[r2SCAN] cubic ordered LuSe0.75S0.25 (space group Pm-3m, no. 221): bulk modulus = 97 GPa
[MACE-MPA-0+D3(BJ) (machine-learned potential)] trigonal ordered Na0.5Li0.5S (space group P3m1, no. 156): bulk modulus = 33 GPa
[SevenNet-l3i5 (machine-learned potential)] cubic La2RuTiO6 (space group Fm-3m, no. 225): bulk modulus = 191 GPa
[SevenNet-l3i5 (machine-learned potential)] trigonal TiMo2SiC4 (space group P3m1, no. 156), P3m1 ordering, 30% unlike pairs: bulk modulus = 189 GPa
[PBEsol] trigonal silicon(IV) selenide (space group P3221, no. 154): bulk modulus = 28 GPa
[PET-OMat-S (machine-learned potential)] orthorhombic PdNi3 (space group Cmmm, no. 65): bulk modulus = 189 GPa
[PBE] MgZn2S3 (space group P3m1): bulk modulus = 64 GPa
[PBEsol] cubic CuAl3 (space group Pm-3m, no. 221): bulk modulus = 101 GPa
[SevenNet-0 (machine-learned potential)] Ba3CdV2O9 (space group P-3m1): bulk modulus = 114 GPa
[SevenNet-l3i5 (machine-learned potential)] rhombohedral Ga7Sb2As5 (space group R3m, no. 160): bulk modulus = 54 GPa
[PET-OMat-S (machine-learned potential)] TaVO4 (space group P21/c): bulk modulus = 205 GPa
[PBEsol] GaAlNP (space group P3m1): bulk modulus = 119 GPa